MS0 gives HfTiN (Cmmm) a calculated band gap E_g of 0.00 eV. PET-OMAD-S (machine-learned potential) gives PbCd5Te3S3 (P1) a modulus of rigidity (Hill average) of 11.49 GPa, a Young's modulus E in the Hill approximation of 31.66 GPa, an ω_max(Γ) of the simulation cell of 288.1 cm⁻¹, a mixing enthalpy with respect to R3 PbCd5S6 and R3 PbCd5Te6 of -6.711 meV/atom, a ν_VRH of 0.377 and a v_L (polycrystal) of 3.196 km s⁻¹. DFT (r2SCAN) gives La2Co5NiCu4 (Cmmm) a calculated band gap E_g of 0.00 eV. AM05 gives TaNb2Cr2Mo (Cmmm) ((010) plane strained biaxially by -1.2%) a mean density of states in a window of roughly ±0.2 eV centred on E_F of 0.780 states/eV per atom. hybrid DFT (HSE06) predicts that Ca2Sc6O (Fm-3m) has a mean density of states in a window of roughly ±0.2 eV centred on E_F of 1.165 states/eV per atom. DFT (LDA) predicts that Zr2O (Pnnm) has a mean density of states in a window of roughly ±0.4 eV centred on E_F of 0.524 states/eV per atom. PET-MAD-S 1.6 (machine-learned potential) gives YPdAu4 (F-43m) (remark: without LO-TO splitting) a maximum zone-center phonon frequency (no LO-TO splitting) of 236 cm⁻¹. r²SCAN+rVV10 gives ZrV2S4Se2 (P-3m1) ((0001) plane strained biaxially by -0.75%) an average volume per atom of 20.2 A^3/atom.